Computed values

| Compound | Symmetry | Theory | Unscreened plasma frequency [eV] | rms Fermi velocity ⟨v_F²⟩^(1/2) [×10⁵ m/s] | Resistivity–mean free path product (ρλ) [×10⁻¹⁶ Ω m²] | Minimum plasma frequency [eV] | Drude plasma energy (maximum over directions) [eV] | Electrical resistivity times electron mean free path (ρ·λ) for transport along the best axis [×10⁻¹⁶ Ω m²] |
|---|---|---|---|---|---|---|---|---|
| NiCu5 | Amm2 | r2SCAN | 6.38 | 6.34 | 8.13 | 6.31 | 6.46 | 7.40 |
| AgIrMg<sub>5</sub> | P4/mmm, No. 123 | r2SCAN | 5.77 | 8.68 | 13.6 | 5.39 | 5.94 | 12.7 |